Calculated properties

With DFT (r2SCAN), we obtain for In4ScCaO8 (R3m, No. 160) a spectral width of the hyperbolic regime of 0.00 eV and a mean imaginary dielectric constant ε₂ due to interband transitions at wavelengths of 800 to 2500 nm of 1.5.
Calculations on Y2AgAu3Ga4 (P-4m2) with DFT (r2SCAN) yield a spectral width of the hyperbolic regime of 0.00 eV and a mean imaginary dielectric constant ε₂ due to interband transitions at wavelengths of 800 to 2500 nm of 27.
Calculations on In3PtPd2Mg3 (P-62m, No. 189) with DFT (r2SCAN) yield a spectral width of the hyperbolic regime of 0.00 eV and a mean imaginary dielectric constant ε₂ due to interband transitions at wavelengths of 800 to 2500 nm of 48.
Calculations on Pd2RhMg8 (Immm, No. 71) with DFT (r2SCAN) yield a spectral width of the hyperbolic regime of 0.00 eV and a mean imaginary dielectric constant ε₂ due to interband transitions at wavelengths of 800 to 2500 nm of 33.
Calculations on Ga4Au3PtBa2 (P-4m2, No. 115) with DFT (r2SCAN) yield a spectral width of the hyperbolic regime of 0.00 eV and a mean imaginary dielectric constant ε₂ due to interband transitions at wavelengths of 800 to 2500 nm of 43.
Calculations on In3Pt4Sc (I4/mmm, No. 139) with DFT (r2SCAN) yield a spectral width of the hyperbolic regime of 0.00 eV and a mean imaginary dielectric constant ε₂ due to interband transitions at wavelengths of 800 to 2500 nm of 52.
With DFT (r2SCAN), we obtain for Pd4PtIn (Cmmm) a spectral width of the hyperbolic regime of 0.00 eV and a mean imaginary dielectric constant ε₂ due to interband transitions at wavelengths of 800 to 2500 nm of 49.
Calculations on Rh3Ru2Ca2B4 (Fmmm, No. 69) with DFT (r2SCAN) yield a spectral width of the hyperbolic regime of 0.00 eV and a mean imaginary dielectric constant ε₂ due to interband transitions at wavelengths of 800 to 2500 nm of 27.
With DFT (r2SCAN), we obtain for CaMgPd2In4 (Amm2) a spectral width of the hyperbolic regime of 0.00 eV and a mean imaginary dielectric constant ε₂ due to interband transitions at wavelengths of 800 to 2500 nm of 38.
Calculations on AuPd2Sr5 (I4/mcm, No. 140) with DFT (r2SCAN) yield a spectral width of the hyperbolic regime of 0.00 eV and a mean imaginary dielectric constant ε₂ due to interband transitions at wavelengths of 800 to 2500 nm of 26.
Calculations on Ga5CoLi (P4/mmm, No. 123) with DFT (r2SCAN) yield a spectral width of the hyperbolic regime of 0.00 eV and a mean imaginary dielectric constant ε₂ due to interband transitions at wavelengths of 800 to 2500 nm of 37.
Calculations on Zn3Pt4PdLa2 (P-4m2, No. 115) with DFT (r2SCAN) yield a spectral width of the hyperbolic regime of 0.00 eV and a mean imaginary dielectric constant ε₂ due to interband transitions at wavelengths of 800 to 2500 nm of 40.